We ran PET-MAD-S 1.6 (machine-learned potential) on an As-for-C substitution in trigonal C1 Ge1 Si2 (P3m1) (1 in 9) and found that its substitutional energy is -0.6 eV. We ran PET-OMat-S (machine-learned potential) on monoclinic Ni3 Pt1 (C2/c) and found that its cell volume per atom is 12 Å^3/atom. We ran GGA-PBE on the (100) orthorhombic Pt1 Rb2 S2 surface (Immm) (3.7 Å film) and found that its surface energy is 0.5 J m⁻². We ran r²SCAN on tetragonal B1 La1 N1 Ni1 (P4/nmm) and found that its mean density of states in a window of roughly ±0.2 eV centred on E$_{F}$ is 0.381 states/eV per atom.